First-principles data

wurtzite GaN [P63mc], Mn on Ga's site next to Sc on Ga's site, charge +2, spin 1, about Cs symmetry, nucleus: Mn with 4 N at 1.78 to 1.81 Å, part of the defect and with the most spin | DD-PBE0 on HSE06 geometries (remark: transition-metal guests' couplings missed their lab check; the orbital term is left out, and may be large) | isotropic ⁵⁵Mn HFC a_iso -78.6 MHz | ⁵⁵Mn anisotropic hyperfine coupling b (A∥ = a + 2b) -6.33 MHz
wurtzite aluminum nitride, aluminum-site manganese, charge 0, spin 2, about C3v symmetry, nucleus: Mn with 4 N at 1.91 to 1.99 Å, part of the defect and with the most spin | PBEsol on HSE06 geometries (remark: transition-metal guests' couplings missed their lab check; the orbital term is left out, and may be large) | isotropic ⁵⁵Mn HFC a_iso -88.3 MHz | ⁵⁵Mn anisotropic hyperfine coupling b (A∥ = a + 2b) -29.4 MHz